formula & system & functional & remark & result \\
\hline
O-Ru(C5H5)*-bearing amorphous Al2O3 (7.2 OH per nm²) from O-H* + Ru(C5H5)2 → O-Ru(C5H5)* + C5H6 & reaction Ru(C5H5)* + H2 → RuH* + CpH, 1.11 nm² cell & r2SCAN+rVV10 & not checked against measurements; one patch of a glass that a learned potential made; the slab has a lower form & reaction energy (from the separated reactants to the adsorbed products) 0.24 eV; reaction energy (from the separated reactants to the separated products) 3.79 eV; reaction energy (from the separated reactants to the separated products, with the surface annealed) 3.17 eV; desorption energy of the gaseous product 3.56 eV \\
amorphous HfO2 with 6.7 OH/nm² & reaction O-H* + HfCl4 → O-HfCl3* + HCl at a full inhibitor layer of butyltrihydroxysilane (bound by Si(nBu)(OH)3 + OH* → SiC4H11O3* + H2O; 4.2 per nm²), 1.19 nm² cell & r2SCAN+rVV10 & not checked against measurements; one patch of a glass that a learned potential made; other bonds change too; the reference layer relaxed to a lower form & reaction energy (from the separated reactants to the separated products) 0.17 eV \\
θ-TaN(0001) bearing a full NH overlayer in the N sites of the following layer & reaction N-H* + MoF6 → N-MoF5* + HF, 0.89 nm² cell & optB88-vdW//r2SCAN+rVV10 & not checked against measurements; its electronic state is in doubt & reaction energy (from the separated reactants to the adsorbed products) -1.08 eV; reaction energy (from the separated reactants to the separated products) -0.95 eV; desorption energy of the gaseous product 0.13 eV \\
native-oxide model for ruthenium consisting of a disordered RuO2 layer on Ru(0001) with 3.8 OH per square nanometre & reaction MoCl5 → MoCl4* + Cl* at a full inhibitor layer of acetylacetone (enol) (bound by Hacac + OH* → C5H7O2* + H2O; 2.5 per nm²), less one molecule per cell,, 1.57 nm² cell & optB88-vdW//r2SCAN+rVV10 & not checked against measurements; a structure isn't fully relaxed; its electronic state is in doubt; one patch of a glass that a learned potential made & reaction energy (from the separated reactants to the adsorbed products) -2.51 eV \\
hydroxylated monoclinic ZrO2(-111), with 4.5 bridging OH per nm² & reaction O-[C5H13O2Si]* + MoCl5 → O-MoCl4* + [C5H13O2Si]Cl* at a full inhibitor layer of trimethoxy(propyl)silane (bound by Si(nPr)(OMe)3 + H* → SiC5H13O2* + CH4O; 2.3 per nm²), less one molecule per cell,, 1.33 nm² cell & optB88-vdW//r2SCAN+rVV10 & not checked against measurements; other bonds change too & reaction energy (from the separated reactants to the adsorbed products) -2.46 eV \\
bare TiN(100) slab & reaction Mo(CO)6 → Mo(CO)5* + CO* at a full inhibitor layer of isopropanol (bound by iPrOH → C3H7O* + ½ H2; 5.0 per nm²), less one molecule per cell,, 1.78 nm² cell & r2SCAN+rVV10 & not checked against measurements & reaction energy (from the separated reactants to the adsorbed products) 0.37 eV \\
alpha-cristobalite SiO2(101) with 4.9 surface OCH3 sites/nm² & reaction OMe* + MoOCl4 → Cl* + MoOCl3(OMe), 1.63 nm² cell & r2SCAN+rVV10 & not checked against measurements & reaction energy (from the separated reactants to the adsorbed products) -0.36 eV; reaction energy (from the separated reactants to the separated products) 0.06 eV; desorption energy of the gaseous product 0.42 eV \\
clean W(110) & reaction [C4H7O]* + MoF6 → F* + [C4H7O]MoF5* at a full inhibitor layer of butanal (bound by butanal → C4H7O* + ½ H2; 4.0 per nm²), 1.48 nm² cell & optB88-vdW//r2SCAN+rVV10 & not checked against measurements & reaction energy (from the separated reactants to the adsorbed products) -1.37 eV \\